DFT results

At the r2SCAN+U level, Tl2CuNiCl6 (I4/mmm) shows a distance to the convex hull of 37 meV per atom, a density of 5.30 g/cc and a ΔHf (incl. SOC) of -0.942 eV per atom.